{"formula": "Y₄ZnGa₃", "sg": "Pmm2", "xc": "r2SCAN meta-GGA", "density [g/cm³]": 5.48, "energy above competing phases [meV/atom]": 21, "states at Fermi level [per eV per atom]": 0.66}